Calculated properties

Q: What does DFT-r2SCAN give for a Ga atom (bonded to 4 O at 1.78 to 1.91 Å) in low-density a-InGaZnO₄ (ρ = 4.75 g/cm³) (sample 8, generated by quenching, no defect introduced) (remark: such values missed their lab check; a learned potential made the glass)?
A: The quadrupole coupling C_Q of ⁷¹Ga is 27.2 MHz and the field-gradient asymmetry η is 0.44.

Task: estimate the DFT-r2SCAN result for a Ga atom (bonded to 5 O; 3.56 Å from the defect) at interstitial H (charge +1; as a hydroxyl; nearest metals Zn at 2.5 Å, In at 2.6 Å, In at 2.7 Å, In at 2.9 Å and In at 3.2 Å) in amorphous 2:1:1 indium-gallium-zinc oxide (remark: such values missed their lab check; a learned potential made the glass).
Answer: quadrupole coupling C_Q of ⁷¹Ga 13.0 MHz and field-gradient asymmetry η 0.61

Q: What does LAK on r2SCAN geometries give for a Ga atom (neighbours O at 1.87, 1.91, 1.91 and 2.00 Å; H at 1.74 Å; nearest metal Ga at 2.86 Å; 1.74 Å from the defect) at an O vacancy holding one H (charge +1; as H on metal; the missing O was bonded to 3 Ga; nearest metals Ga at 1.8 Å, Ga at 1.9 Å, Ga at 2.4 Å, Ga at 3.3 Å and Ga at 3.6 Å) in non-crystalline Ga₂O₃ (remark: such values missed their lab check; a learned potential made the glass; the sign means little, as η is near 1)?
A: The quadrupole coupling C_Q of ⁷¹Ga is 16.6 MHz and the field-gradient asymmetry η is 0.91.

Q: What does DFT-r2SCAN give for a Ga atom (bonded to 5 O; 3.42 Å from the defect) at an O vacancy holding two H (charge +2; as one H on metal and a hydroxyl; the missing O was bonded to 3 Ga; nearest metals Ga at 2.0 Å, Ga at 2.2 Å, Ga at 2.6 Å, Ga at 3.2 Å and Ga at 3.4 Å) in amorphous In-Ga oxide (In:Ga = 1:5) (remark: such values missed their lab check; a learned potential made the glass)?
A: The quadrupole coupling C_Q of ⁷¹Ga is 10.7 MHz and the field-gradient asymmetry η is 0.39.

Task: estimate the LAK on r2SCAN geometries result for a Ga atom (bonded to 4 O; 3.67 Å from the defect) at interstitial H (charge +1; as a hydroxyl; nearest metals Zn at 2.5 Å, Zn at 2.5 Å, Zn at 2.5 Å, Ga at 3.2 Å and Ga at 3.2 Å) in amorphous 1:2:1 indium-gallium-zinc oxide (remark: such values missed their lab check; a learned potential made the glass; the sign means little, as η is near 1).
Answer: quadrupole coupling C_Q of ⁷¹Ga 12.5 MHz

Q: What does r2SCAN with semicore states give for a Ga atom (bonded to 4 O at 1.81 to 1.89 Å) in amorphous oxide of Ga and Zn in the atomic ratio 2:1 (sample 2, generated by quenching, no defect introduced) (remark: such values missed their lab check; a learned potential made the glass)?
A: The quadrupole coupling C_Q of ⁷¹Ga is 17.4 MHz.

Task: estimate the r2SCAN with semicore states result for a Ga atom (bonded to 4 O at 1.85 to 1.88 Å) (the lower in coupling of 2 such) in amorphous 1:3:2 indium-gallium-zinc oxide (sample 7, generated by quenching, no defect introduced) (remark: such values missed their lab check; a learned potential made the glass).
Answer: quadrupole coupling C_Q of ⁷¹Ga -16.2 MHz